Simulation summary

We ran GGA-PBEsol on RbLi2Bi (space group No. 166) and found that its elastic stiffness coefficient c44 is 5.06 GPa, its polycrystalline Poisson's ratio ν (Hill average) is 0.200, its longitudinal wave speed c_L in a polycrystal is 2.747 km/s, its polycrystalline shear wave velocity is 1.682 km/s and its Θ_D (elastic) is 176.4 K.
When Ir4Ga3Zn (space group No. 123) is calculated with PET-OMat-S (machine-learned potential), the elastic stiffness coefficient c44 is 80.41 GPa, the polycrystalline Poisson's ratio ν (Hill average) is 0.322, the longitudinal wave speed c_L in a polycrystal is 4.602 km/s, the polycrystalline shear wave velocity is 2.359 km/s and the Θ_D (elastic) is 325.1 K.
We ran MACE-MPA-0 (machine-learned potential) on CsRbGa2O4 (space group I-4) and found that its elastic stiffness coefficient c44 is 30.16 GPa, its polycrystalline Poisson's ratio ν (Hill average) is 0.320, its longitudinal wave speed c_L in a polycrystal is 4.365 km/s, its polycrystalline shear wave velocity is 2.247 km/s and its Θ_D (elastic) is 287.1 K.
When CaLaS2 (space group No. 123) is calculated with PET-MAD-S 1.6 (machine-learned potential), the elastic stiffness coefficient c44 is 28.58 GPa, the polycrystalline Poisson's ratio ν (Hill average) is 0.273, the longitudinal wave speed c_L in a polycrystal is 5.599 km/s, the polycrystalline shear wave velocity is 3.127 km/s and the Θ_D (elastic) is 356.6 K.
When Pd2Tl3 (space group No. 164) is calculated with MACE-MPA-0 (machine-learned potential), the elastic stiffness coefficient c44 is 12.92 GPa, the polycrystalline Poisson's ratio ν (Hill average) is 0.397, the longitudinal wave speed c_L in a polycrystal is 2.439 km/s, the polycrystalline shear wave velocity is 1.010 km/s and the Θ_D (elastic) is 119.2 K.
When Ti4GeC2S (space group No. 187) is calculated with PET-OMat-S (machine-learned potential), the elastic stiffness coefficient c44 is 129.3 GPa, the polycrystalline Poisson's ratio ν (Hill average) is 0.218, the longitudinal wave speed c_L in a polycrystal is 7.804 km/s, the polycrystalline shear wave velocity is 4.688 km/s and the Θ_D (elastic) is 656.8 K.
When CuHf2Sb3 (space group No. 115) is calculated with PET-OMAD-S (machine-learned potential), the elastic stiffness coefficient c44 is 38.08 GPa, the polycrystalline Poisson's ratio ν (Hill average) is 0.309, the longitudinal wave speed c_L in a polycrystal is 3.855 km/s, the polycrystalline shear wave velocity is 2.026 km/s and the Θ_D (elastic) is 244.1 K.
We ran SevenNet-l3i5 (machine-learned potential) on Cs2POF5 (space group No. 107) and found that its elastic stiffness coefficient c44 is 5.76 GPa, its polycrystalline Poisson's ratio ν (Hill average) is 0.335, its longitudinal wave speed c_L in a polycrystal is 2.556 km/s, its polycrystalline shear wave velocity is 1.273 km/s and its Θ_D (elastic) is 155.3 K.
When V2WIn (space group No. 123) is calculated with PET-OMat-S (machine-learned potential), the elastic stiffness coefficient c44 is 97.24 GPa, the polycrystalline Poisson's ratio ν (Hill average) is 0.296, the longitudinal wave speed c_L in a polycrystal is 4.953 km/s, the polycrystalline shear wave velocity is 2.667 km/s and the Θ_D (elastic) is 351.0 K.
When Th3P4 (space group No. 166) is calculated with GGA-PBEsol, the elastic stiffness coefficient c44 is 54.21 GPa, the polycrystalline Poisson's ratio ν (Hill average) is 0.360, the longitudinal wave speed c_L in a polycrystal is 3.665 km/s, the polycrystalline shear wave velocity is 1.715 km/s and the Θ_D (elastic) is 198.8 K.
When LiRhNiIn (space group No. 216) is calculated with GGA-PBEsol, the elastic stiffness coefficient c44 is 69.16 GPa, the polycrystalline Poisson's ratio ν (Hill average) is 0.348, the longitudinal wave speed c_L in a polycrystal is 4.727 km/s, the polycrystalline shear wave velocity is 2.281 km/s and the Θ_D (elastic) is 318.2 K.
When RbKZnO2 (space group No. 107) is calculated with PET-MAD-S 1.6 (machine-learned potential), the elastic stiffness coefficient c44 is 3.81 GPa, the polycrystalline Poisson's ratio ν (Hill average) is 0.363, the longitudinal wave speed c_L in a polycrystal is 3.659 km/s, the polycrystalline shear wave velocity is 1.695 km/s and the Θ_D (elastic) is 204.8 K.
We ran PET-OMAD-S (machine-learned potential) on Y2ScInN4 (space group R3m) and found that its elastic stiffness coefficient c44 is 86.76 GPa, its polycrystalline Poisson's ratio ν (Hill average) is 0.258, its longitudinal wave speed c_L in a polycrystal is 6.999 km/s, its polycrystalline shear wave velocity is 3.995 km/s and its Θ_D (elastic) is 561.5 K.
We ran PET-MAD-S 1.6+D3(BJ) (machine-learned potential) on RbAu3Te2 (space group No. 164) and found that its elastic stiffness coefficient c44 is 18.42 GPa, its polycrystalline Poisson's ratio ν (Hill average) is 0.335, its longitudinal wave speed c_L in a polycrystal is 1.771 km/s, its polycrystalline shear wave velocity is 0.883 km/s and its Θ_D (elastic) is 92.80 K.
When SrPdCu2 (space group No. 166) is calculated with MACE-MPA-0 (machine-learned potential), the elastic stiffness coefficient c44 is 12.66 GPa, the polycrystalline Poisson's ratio ν (Hill average) is 0.333, the longitudinal wave speed c_L in a polycrystal is 3.634 km/s, the polycrystalline shear wave velocity is 1.820 km/s and the Θ_D (elastic) is 219.3 K.
When SrRhNiGa2 (space group I-4m2) is calculated with PET-OMat-S (machine-learned potential), the elastic stiffness coefficient c44 is 41.74 GPa, the polycrystalline Poisson's ratio ν (Hill average) is 0.296, the longitudinal wave speed c_L in a polycrystal is 4.082 km/s, the polycrystalline shear wave velocity is 2.196 km/s and the Θ_D (elastic) is 273.2 K.